With r²SCAN, we obtain for lithium manganese palladium nitride (LiMn₂PdN) (space group No. 123) a net magnetic moment μ of 0.00 Bohr magnetons per atom.